formula  space group  case  theory  remark  electron effective mass [m_e]
LaLu₃Al₄O₁₂  Im3̄m  -  DFT (PBEsol)  -  0.47
HfZr2S3Se3  R3  sheet, 1 layer  r²SCAN+D3(BJ)  -  0.46
Pb₇Ge₅O₁₆  Pm  -  r2SCAN meta-GGA  -  0.40
Ba4Hf2ZrTiS12  I4mm  -  TM  -  0.27
Li₄Ge₂S₃O₃  P1  -  HSE06 hybrid DFT  -  0.43
Be₃HgTe₂S₂  Cmm2  -  r2SCAN meta-GGA  -  0.18
SrMg₂V₂O₈  R3m  -  DFT (PBEsol)  -  3.70
Ag2Al2SO3  C2  -  HSE06 hybrid DFT  -  0.30
NaLi₃H₁₂Si₈O₂₄  P1  -  r²SCAN+D3(BJ)  -  0.51
Ag₆Te₂Se₆BrCl  R3m  -  r2SCAN meta-GGA  -  0.24
Ra₂TlTaO₆  Fm3̄m  -  r2SCAN meta-GGA  -  0.34
LaCuHf₂N₄  Cmcm  -  r2SCAN meta-GGA  -  0.59
RbMgP  P4/nmm  -  TPSS  -  0.20
In₅GaTeSe₅  Cm  -  TASK  -  0.19
CsAcS₂  R3m  -  r²SCAN+rVV10  -  0.59
BiGaO₃  Pnma  -  r2SCAN meta-GGA  doubtful  0.79